- the gas-phase protolysis AlH(CH3)2 + N2H4 → AlH(NH2NH)(CH3) + CH4: transition-state theory with Eckart tunneling on ωB97M-V//ωB97X-D3(BJ) (remark: this method missed its lab check on rates) log10 per-collision reaction probability (HPL, 100 °C) -7.5, log10 per-collision reaction probability (HPL, 200 °C) -7.0, log10 per-collision reaction probability (HPL, 300 °C) -6.7, log10 per-collision reaction probability (HPL, 400 °C) -6.4
- clean NiSi(010) (Pnma setting, b the shortest axis), F atom (in C4F5; bonded to C; F-C 1.42 Å; one of 4 alike) of reacted hexafluorobutadiene (split into C4F5 (on Ni and Si) and F (on Si)), 0.89 nm⁻² coverage: r2SCAN on r2SCAN+rVV10 geometries (remark: the thin slab distorts; the surface is metastable, as it has a lower form; other products may be lower) ground-state Bader charge of F -0.67 e, final-state partial charge on F from Bader analysis, including the charge of the core hole 0.01 e, extra electrons in the adsorbate's Bader volumes with the core hole relative to the ground state (overestimate of charge transfer) 0.48, initial-state ΔBE(F 1s) range across like atoms (max − min) 0.46 eV